Formula; Space group; System; Method; Remark; Result
NbSSe; #160; sheet, 4 layers; DFT-LDA; doubtful; work function φ 6.05 eV
V13Ni3; P4/mmm; neutral Ni vacancy (site 1 of 3), 32-atom cell; GGA-PBEsol; -; mean density of states in a window of roughly ±0.4 eV centred on EF 1.183 states/eV per atom
LuCoMnSi2; I-4m2; neutral Co vacancy, 25-atom cell; GGA-PBE; -; "mean density of states in a window of roughly ±0.4 eV centred on EF 0.729 states/eV per atom; degree of spin polarisation around EF -27.56 %; total spin moment per cell 11.28 Bohr magnetons; largest on-site spin moment 1.966 Bohr magnetons"
ordered Si₃.₅Ge₁.₅C₂; #44; -; GGA-PBEsol; -; mean density of states in a window of roughly ±0.4 eV centred on EF 0.166 states/eV per atom
hafnium zirconium platinum selenide HfZrPt₂Se₈; -; sheet; PBE0@PBE; -; ionization potential 6.27 eV
ordered Ta₀.₅Nb₀.₅Co₃; #123; neutral vacant cobalt site (VCo) (next to 8 Co and 4 Nb), 32-atom cell; GGA-PBE; -; "mean outward NN displacement Δr around the defect -0.015 Å; maximum displacement of a host atom from its unrelaxed position 0.068 Å"
ordered AlAs₀.₇₅Sb₀.₂₅ (010) surface; #8; 10.3 Å film; GGA-PBEsol; -; ionization potential 5.19 eV
β-tin-type indium antimonide; -; tin atom occupying an antimony lattice site (SnSb), under -0.8% of biaxial strain in the (001) plane, 12.5% Sn; GGA-PBEsol; -; "cell parameter a 5.763 Å; lattice constant c 3.189 Å; average distance from the dopant site to its 6 nearest neighbors 3.051 Å; relative change in volume per atom 0.354 %"
ZrNbCN; P3m1; -; GGA-PBEsol; -; "stiffness matrix element C33 575.7 GPa; stiffness matrix element C44 127.9 GPa; VRH Poisson's ratio 0.261; polycrystalline longitudinal elastic wave velocity vl 8.089 km/s; transverse sound velocity vt of the polycrystalline aggregate 4.601 km/s; elastic Debye temperature θD 676.8 K"
PbSi₂Ge₂C₅; #160; -; GFN1-xTB (tight binding); -; me* 0.61 m₀
EuLu3Hg2Cd2; P-4m2; -; GGA-PBE; -; calculated band gap Eg 0.00 eV
CdGePAs; #160; -; PET-OMAD-S (machine-learned potential); -; ΔHf 0.00 eV/atom